When Cd2SeTe (R3m) (-2.4% biaxial strain in the (0001) plane) is calculated with PET-OMat-S+D3(BJ) (machine-learned potential), the strain energy is 8.068 meV/atom and the ⟨σ_∥⟩ (tension positive) is -1.748 GPa.

We ran PBEsol on CaMgAsI (Pmm2) (+3% biaxial strain in the (001) plane, other dimensions held) and found that its strain energy is 11.02 meV/atom and its ⟨σ_∥⟩ (tension positive) is 1.581 GPa.

When Co2Pd (P-3m1) (-1.5% uniaxial strain along [0001]) is calculated with PET-OMat-S (machine-learned potential), the strain energy is 2.645 meV/atom and the uniaxial stress (tension positive) is -4.554 GPa.

When Hf3ZrCN3 (Pmm2) (-3% biaxial strain in the (001) plane) is calculated with PET-MAD-S 1.6 (machine-learned potential), the strain energy is 33.60 meV/atom and the ⟨σ_∥⟩ (tension positive) is -15.74 GPa.

When rock-salt ZnO (Fm-3m) (-1% biaxial strain in the (111) plane) is calculated with SevenNet-l3i5 (machine-learned potential), the strain energy is 1.857 meV/atom and the ⟨σ_∥⟩ (tension positive) is -2.945 GPa.

When Hf2WTi2C5 (R3m) (+0.75% uniaxial strain along [1-100]) is calculated with MACE-MPA-0 (machine-learned potential), the strain energy is 0.814 meV/atom and the uniaxial stress (tension positive) is 3.099 GPa.

We ran EAM (force field) on Fe2PtNi9 (P4/mmm) (-2% uniaxial strain along [100]) and found that its strain energy is 1.396 meV/atom and its uniaxial stress (tension positive) is -1.890 GPa.

When In2Ga3N2As3 (Imm2) (-1% uniaxial strain along [100]) is calculated with PBE, the strain energy is 0.742 meV/atom and the uniaxial stress (tension positive) is -1.148 GPa.

When a freestanding sheet of TiSn2S3Se3 (+0.5% uniaxial strain along a shortest lattice vector) is calculated with r2SCAN, the strain energy is 0.146 meV/atom and the uniaxial stress (tension positive) is 0.296 N/m.

We ran PBEsol on a freestanding sheet of Zr2TaNbS4Se4 (-0.75% biaxial strain in its plane) and found that its strain energy is 1.490 meV/atom and its average in-plane stress σ_2D (+ tensile, − compressive) is -0.776 N/m.

When BaSrZr2O6 (P4/mmm) (+4.5% shear strain between [100] and [001]) is calculated with rigid-ion Morse (force field), the strain energy is 6.987 meV/atom and the shear stress τ is 3.423 GPa.

When PdCo3 (R-3m) (-1.5% biaxial strain in the (0001) plane) is calculated with PBE (remark: doubtful), the strain energy is 6.780 meV/atom.